Formula, Space group, System, Theory, Result, lab value
MgCuAs, #129, -, HSE06 hybrid DFT, formation energy -0.47 eV/atom, -
Ca₂NCl, #166, -, HSE06 hybrid DFT, computed least direct gap 3.56 eV; density 2.82 g/cm³, -
Cs₄Cu₃F₈, #139, -, GGA-PBE, volume 24.3 Å³/atom, -
PbMgCdO₄, #36, -, r2SCAN meta-GGA, shear modulus 41 GPa; Young's modulus 112 GPa, -
LiNi₄O₄F, #129, -, r²SCAN+U, magnetic moment 0.00 μB/atom, -
spinel MnFe2O4, Fd-3m, -, GGA-PBE, largest atomic moment 3.61 μB; magnetisation 0.77 T; size of the spin polarisation at Fermi level 100 %; lead of parallel spins over the best other order -345 meV per magnetic atom, "ordered moment 4.6 μB (spinel, powder, for Mn, 4.2 K, mean over tetrahedral A site, about 81% Mn, rest Fe, neutron diffraction), saturation magnetisation 0.515 T (298 K)"
La₂Rh₃Ga, #166, -, r2SCAN meta-GGA, computed band gap 0.00 eV, -
RbSc(SO₄)₂, #147, -, r2SCAN meta-GGA, magnetic moment 0.00 μB/atom, -
La₂Mo₅O₂N₇, #123, -, r2SCAN meta-GGA, formation energy -1.24 eV/atom, -
Sc₃Al₆Si₂, #12, -, GGA-PBE, energy above competing phases 21 meV/atom, -
SbBO₃, #146, -, GGA-PBE, density 1.75 g/cm³; energy above competing phases 28 meV/atom; cohesive energy 5.49 eV/atom, -
BaCaGe, Pnma, -, HSE06 hybrid DFT, formation energy -0.65 eV/atom, -
AgBiSnSe₃, #12, -, Slack's formula on r²SCAN+rVV10's elastic constants, lattice thermal conductivity at 300 K by Slack's formula 0.8 W/(m K), -
Na₅Cu₃Au₂O₁₀, #2, -, HSE06 hybrid DFT, computed least direct gap 2.38 eV, -
Ba₂VWO₆, #225, -, r2SCAN meta-GGA, volume 13.2 Å³/atom, -
Ni₂O(PO₄), #141, -, GGA-PBE, shear modulus 65 GPa; Young's modulus 171 GPa, -
KTi3Cl6, P-31m, -, HSE06 hybrid DFT, computed band gap 0.48 eV, -
IrAsTe, #29, -, r2SCAN meta-GGA, computed least direct gap 1.52 eV, -
TaMn₂, #227, -, GGA-PBE, largest atomic moment 0.78 μB; magnetisation 0.43 T; size of the spin polarisation at Fermi level 2 %; lead of parallel spins over the best other order 1 meV per magnetic atom, -
LiMgVF₇, #1, -, r²SCAN+U, volume 10.9 Å³/atom, -
Sr₃N₂, #164, -, r2SCAN meta-GGA, formation energy -0.59 eV/atom, Sr3N2 (phase not stated): formation enthalpy -390.8 kJ/mol
KNiRuO₄, #2, transition: Curie, "r²SCAN+U fit to orders, Monte Carlo", Curie temperature by the fit to orders 100 K, -
Na₂IrO₃, #71, -, r2SCAN meta-GGA, density 6.44 g/cm³; cohesive energy 4.23 eV/atom; states at Fermi level 0.164 per eV per atom, -
Ni₃Mn₄F₁₄, #12, -, r²SCAN+U, largest atomic moment 4.25 μB; magnetisation 0.65 T; lead of parallel spins over the best other order -30.2 meV per magnetic atom, -
RbNiWCl₆, #51, -, r²SCAN+U+rVV10, largest atomic moment 1.80 μB; magnetisation 0.00 T; lead of parallel spins over the best other order -177 meV per magnetic atom, -
ZnWN2, P63/mmc, -, HSE06 hybrid DFT, computed band gap 0.96 eV, -
CsCl-type RbI, #221, -, r2SCAN meta-GGA, formation energy -1.70 eV/atom, "RbI (B1, Fm-3m): formation enthalpy -333.9 kJ/mol (298.15 K)"
AcSbTe, #62, -, r2SCAN meta-GGA, volume 34.7 Å³/atom, -
LuTaRu₆B, #216, -, r2SCAN meta-GGA, magnetic moment 0.00 μB/atom, -
Mg₄TlPb, #123, -, r2SCAN meta-GGA, volume 26.2 Å³/atom, -
K₂AgCuF₆, #139, -, r2SCAN meta-GGA, formation energy -2.24 eV/atom, -
TiMnBe, #63, -, GGA-PBE, magnetic moment 0.00 μB/atom, -